First-principles data

When a Zn atom (bonded to 4 O; 1.80 Å from the defect) at an O vacancy (charge +2; the missing O was bonded to 2 Ga and 1 Zn; nearest metals Zn at 1.8 Å, Ga at 2.2 Å, Ga at 2.3 Å, Zn at 2.9 Å and Zn at 3.4 Å) in amorphous InGaZnO₄ (a-InGaZnO₄) is calculated with r2SCAN (remark: such values missed their lab check; a learned potential made the glass), the quadrupole coupling C_Q of ⁶⁷Zn is -16.9 MHz and the field-gradient asymmetry η is 0.69. We ran r2SCAN+rVV10 on an O atom (in C2H7HfO3; bonded to C and Hf; accepting an H bond from O; one of 2 alike) of the adsorbed product of the step O-Hf(OMe)3* + H2O → O-Hf(OH)(OMe)2* + MeOH (earlier: Hf(OMe)4 monomer binds at O-H and loses OMe as MeOH) on SiO₂(101) (α-cristobalite, single SiOH: 4.9 nm⁻²) (at a coverage of 0.61/nm²) (remark: the product may have lower forms) and found that its bond length O-C is 1.41 Å, its bond length O-Hf is 1.97 Å, its hydrogen-bond length from H to its acceptor (accepted from O) is 1.78 Å and its height above the adsorbate-free surface's top heavy atom is 1.3 Å.